Calculated properties

We ran r²SCAN on HSE06 geometries on a nearest-neighbor N_O–Hᵢ pair in α-quartz O₂Si [P3₂21, #154] (charge -1, spin 1/2, about C1 symmetry, nucleus: O with 2 Si at 1.60 to 1.68 Å, 2.73 Å from the atom with the most spin) (remark: this charge is never the stable one; in a test radical the isotropic part was over 25% off the all-electron value) and found that its isotropic ¹⁷O hyperfine coupling a is -124 MHz and its axial ¹⁷O hyperfine coupling b (A∥ = a + 2b) is -12.3 MHz.
We ran HSE on Nᵢ in monoclinic HfO₂ (charge 0, spin 1/2, about C1 symmetry, nucleus: O with 3 Hf at 2.04 to 2.16 Å, 2.5 Å from the atom with the most spin) and found that its isotropic ¹⁷O hyperfine coupling a is -15.0 MHz, its axial ¹⁷O hyperfine coupling b (A∥ = a + 2b) is -9.02 MHz, its quadrupole coupling eQVzz/h of ¹⁷O is 0.95 MHz, its field-gradient asymmetry η is 0.85, its net spin on the atom (in its Voronoi cell) is 0.051 electrons and its net s spin on the atom (in its PAW sphere) is 0.002 electrons.